HSE gives the (010) RbTlO surface [C2/m, #12] (slab thickness = 11.0 Å) an electron affinity of 1.47 eV. BEEF-vdW gives the (11-20) Mg3N2 surface [R-3c, #167] (slab thickness = 10.8 Å) an electron affinity of 2.71 eV. HSE gives the (010) surface of Cu2V2O7 [Fdd2] (15.2 Å film) (remark: not the ground state) an electron affinity of 5.22 eV. r²SCAN predicts that the (11-20) surface of In4PSb3 [R3m] (9.0 Å film) has an electron affinity of 3.82 eV. r²SCAN predicts that the (100) MgZnS2 surface [Pnma, #62] (slab thickness = 9.4 Å) has an electron affinity of 3.10 eV. r2SCAN+SOC predicts that the (100) GaAl2As3 surface [Pmn2_1, #31] (slab thickness = 4.0 Å) has an electron affinity of 3.62 eV. GGA-PBEsol predicts that the (010) Pb3S2Se surface [P2_1/m, #11] (slab thickness = 12.0 Å) has an electron affinity of 3.40 eV. LDA gives a sheet of W4MoS6Te4 (remark: doubtful) an electron affinity of 3.89 eV. sX-LDA gives the (101) Rb2OsO4 surface [I-42m, #121] (slab thickness = 15.2 Å) an electron affinity of 2.99 eV. HSE gives a sheet of CoO8Cl2 [R-3, #148] (1-layer-thick film) an electron affinity of 4.38 eV. HSE predicts that the (111) Cs2ThI6 surface [Fm-3m, #225] (slab thickness = 13.7 Å) has an electron affinity of 2.43 eV. MS-PBEl gives the (010) Li5ReN4 surface [Pmmn, #59] (slab thickness = 10.0 Å) an electron affinity of 1.27 eV. AM05 gives the (100) Pb4SnSe5 surface [Immm, #71] (slab thickness = 8.6 Å) an electron affinity of 3.39 eV. vdW-DF3-opt2 gives the (001) Ag4SiO4 surface [P4_2/n, #86] (slab thickness = 9.3 Å) an electron affinity of 5.96 eV. GGA-PBEsol predicts that the (110) La2YCu3O6 surface [C2/m, #12] (slab thickness = 3.6 Å) has an electron affinity of 2.23 eV. rVV10 predicts that a sheet of MnSn2O2Cl2 [C2/m] (2 layers) (remark: not the ground state) has an electron affinity of 3.88 eV.